Calculated properties

DFT (PBEsol) run on SrAu2Ga (space group R-3m, rhombohedral) (remark: without LO-TO splitting) finished: maximum zone-center phonon frequency (no LO-TO splitting) = 171 cm⁻¹
HSE06 hybrid DFT run on MoW2 (space group Cmme, orthorhombic) finished: density of electronic states g(E) within roughly 0.2 eV on either side of the Fermi level = 0.345 states/eV per atom
DFT (PBEsol) run on BaCaBiSbO6 (space group R3, rhombohedral) finished: heat of formation = -2.09 eV atom⁻¹
HSE06 hybrid DFT run on W2N (space group P63/mmc, hexagonal) (remark: without LO-TO splitting) finished: maximum zone-center phonon frequency (no LO-TO splitting) = 604 cm⁻¹
TM run on MgIr2In (space group Fm-3m) finished: volume per atom = 15.6 Å³/atom
r2SCAN meta-GGA run on Mg3IrNi2In3 (space group P-62m, hexagonal) finished: density of electronic states g(E) within roughly 0.2 eV on either side of the Fermi level = 0.428 states/eV per atom
HSE06 hybrid DFT run on Hf2VMo2 (space group R-3m), +2.4% uniaxial strain along [11-20] finished: density of electronic states g(E) within roughly 0.2 eV on either side of the Fermi level = 0.723 states/eV per atom, strain energy = 3.124 meV/atom, longitudinal stress in uniaxial tension (+) or compression (−) = 2.269 GPa
HSE06 hybrid DFT run on PbZn3Te4 (space group P-43m, cubic) finished: volume per atom = 33.4 Å³/atom
SOGGA11 run on MgCdZn2 (space group I-4m2) finished: density of electronic states g(E) within roughly 0.2 eV on either side of the Fermi level = 0.352 states/eV per atom, average vF = 11.50 10⁵ m/s
DFT (PBEsol) run on CaSnN2 (space group P4/nmm, tetragonal) finished: volume per atom = 15.6 Å³/atom
DFT (PBEsol) run on Zn4Cu2Ga (space group I4/mmm, tetragonal), on the lattice of Au4Cu2Ga finished: density of electronic states g(E) within roughly 0.2 eV on either side of the Fermi level = 0.294 states/eV per atom
mBEEF run on Hf2Ta2Al3 (space group P6/mmm, hexagonal) finished: volume per atom = 17.2 Å³/atom